ZrSeTe, sheet; DFT (PBE); average nearest-neighbor distance: 2.783 angstrom; vertical height h between the lowest and highest atoms: 3.535 angstrom; lattice constant a: 3.807 angstrom; average nearest-neighbor distance at the 6-coordinate Zr site: 2.825 angstrom
manganese chloride (MnCl$_{2}$) in P$\bar{3}$m1, No. 164, using the TiCl$_{2}$ cell parameters; rVV10; average nearest-neighbor distance: 2.485 angstrom; average nearest-neighbor distance at the 6-coordinate Mn site: 2.485 angstrom
SnHfSe$_{4}$ in C2/m, No. 12, +3.6% biaxial strain in (100), no Poisson relaxation; PBE+D3(BJ); average nearest-neighbor distance: 2.701 angstrom; minimum first-shell distance around Sn: 2.734 angstrom; maximum first-shell Sn–neighbour separation r$_{max}$: 2.842 angstrom
SnSiGe$_{2}$ in P3m1, No. 156, uniaxial ε_[1$\bar{1}$00] = +3.6%, ε$_{⊥}$ = 0; DFT (PBE); average nearest-neighbor distance: 2.524 angstrom; minimum first-shell distance around Ge: 2.451 angstrom; maximum first-shell Ge–neighbour separation r$_{max}$: 2.698 angstrom
Ti$_{2}$CN in R$\bar{3}$m, No. 166, uniaxial ε_[1$\bar{1}$00] = +2.4%, ε$_{⊥}$ = 0; DFT (PBE); average nearest-neighbor distance: 2.152 angstrom; minimum first-shell distance around Ti: 2.150 angstrom; maximum first-shell Ti–neighbour separation r$_{max}$: 2.191 angstrom
InCuPI in I2$_{1}$2$_{1}$2$_{1}$, No. 24, +3% biaxial strain in (100), no Poisson relaxation; DFT (PBEsol); average nearest-neighbor distance: 2.463 angstrom; minimum first-shell distance around I: 2.838 angstrom; maximum first-shell I–neighbour separation r$_{max}$: 3.058 angstrom
TaTiN in Cmmm, No. 65, +3.6% shear, axes [100] and [001]; DFT (PBE); average nearest-neighbor distance: 2.077 angstrom; minimum first-shell distance around Ta: 2.092 angstrom; maximum first-shell Ta–neighbour separation r$_{max}$: 2.170 angstrom
NbIrS in Pmn2$_{1}$, No. 31, using the IrSbS cell parameters; DFT-LDA; average nearest-neighbor distance: 2.415 angstrom; average nearest-neighbor distance at the 4-coordinate Nb site: 2.481 angstrom
SbInSeTe2, sheet; DFT (PBE); average nearest-neighbor distance: 2.955 angstrom; vertical height h between the lowest and highest atoms: 6.846 angstrom; lattice constant a: 4.232 angstrom; average nearest-neighbor distance at the 6-coordinate In site: 2.954 angstrom
niobium diselenide (NbSe$_{2}$), sheet, biaxial strain ε$_{∥}$ = +0.75%; DFT-LDA; average nearest-neighbor distance: 2.580 angstrom; vertical height h between the lowest and highest atoms: 3.314 angstrom; minimum first-shell distance around Se: 2.580 angstrom; maximum first-shell Se–neighbour separation r$_{max}$: 2.580 angstrom
cubic cesium manganese fluoride in Pm-3m, on the lattice of CsCdF3; DFT (PBEsol); average nearest-neighbor distance: 2.413 angstrom; average nearest-neighbor distance at the 6-coordinate Mn site: 2.229 angstrom
Mg$_{2}$SSe in P3m1, No. 156, uniaxial ε_[0001] = +2%, ε$_{⊥}$ = 0; DFT (PBEsol); average nearest-neighbor distance: 2.495 angstrom; minimum first-shell distance around S: 2.469 angstrom; maximum first-shell S–neighbour separation r$_{max}$: 2.491 angstrom
Zr$_{3}$HfCN$_{3}$ in R3m, No. 160, +2.4% biaxial strain in (0001), no Poisson relaxation; DFT (PBE); average nearest-neighbor distance: 2.319 angstrom; minimum first-shell distance around N: 2.298 angstrom; maximum first-shell N–neighbour separation r$_{max}$: 2.412 angstrom
InGaAsSb in Pmm2, No. 25, +4.5% shear, axes [100] and [010]; DFT (PBE); average nearest-neighbor distance: 2.625 angstrom; minimum first-shell distance around Ga: 2.571 angstrom; maximum first-shell Ga–neighbour separation r$_{max}$: 2.677 angstrom
Zr2SnPtTe8, sheet; DFT-LDA; average nearest-neighbor distance: 2.752 angstrom; vertical height h between the lowest and highest atoms: 3.582 angstrom; lattice constant a: 7.701 angstrom; lattice constant b: 13.68 angstrom; average nearest-neighbor distance at the 3-coordinate Te site: 2.831 angstrom
SiGe in Pmma, No. 51, uniaxial ε_[001] = -2.4%, ε$_{⊥}$ = 0; DFT (PBEsol); average nearest-neighbor distance: 2.369 angstrom; minimum first-shell distance around Ge: 2.388 angstrom; maximum first-shell Ge–neighbour separation r$_{max}$: 2.423 angstrom
SnIn$_{3}$Ag$_{3}$Sb in Pm, No. 6, +2.4% biaxial strain in (010), no Poisson relaxation; DFT (r2SCAN); average nearest-neighbor distance: 2.875 angstrom; minimum first-shell distance around Sb: 2.889 angstrom; maximum first-shell Sb–neighbour separation r$_{max}$: 3.034 angstrom
SnO2 in P42/mnm, on the lattice of TiO2; DFT-LDA; average nearest-neighbor distance: 1.933 angstrom; average nearest-neighbor distance at the 6-coordinate Sn site: 1.943 angstrom
paraelectric lithium niobate, +1.5% biaxial strain in (0001), no Poisson relaxation; DFT (PBE); average nearest-neighbor distance: 2.014 angstrom; minimum first-shell distance around Li: 2.050 angstrom; maximum first-shell Li–neighbour separation r$_{max}$: 2.050 angstrom
RbMg2AsSe in I-4m2, -1.5% biaxial strain in the (001) plane, other dimensions held; DFT (PBEsol); average nearest-neighbor distance: 2.650 angstrom; minimum first-shell distance around Rb: 3.251 angstrom; maximum first-shell Rb–neighbour separation r$_{max}$: 3.251 angstrom
WNbTa$_{2}$C$_{4}$ in R3m, No. 160, +3% shear, axes [1$\bar{1}$00] and [11$\bar{2}$0]; DFT (PBEsol); average nearest-neighbor distance: 2.182 angstrom; minimum first-shell distance around C: 2.160 angstrom; maximum first-shell C–neighbour separation r$_{max}$: 2.255 angstrom
Ruddlesden–Popper TiLaKO$_{4}$, +2% biaxial strain in (001), no Poisson relaxation; DFT (PBEsol); average nearest-neighbor distance: 2.123 angstrom; minimum first-shell distance around K: 2.767 angstrom; maximum first-shell K–neighbour separation r$_{max}$: 2.893 angstrom
Sn$_{2}$Cu$_{3}$Ag$_{3}$ in Pm, No. 6, uniaxial ε_[001] = +1.6%, ε$_{⊥}$ = 0; DFT (PBEsol); average nearest-neighbor distance: 2.749 angstrom; minimum first-shell distance around Sn: 2.761 angstrom; maximum first-shell Sn–neighbour separation r$_{max}$: 3.074 angstrom
SrSbSe2Cl, sheet; DFT (PBEsol); average nearest-neighbor distance: 2.753 angstrom; vertical height h between the lowest and highest atoms: 10.99 angstrom; lattice constant a: 4.287 angstrom; average nearest-neighbor distance at the 4-coordinate Cl site: 2.878 angstrom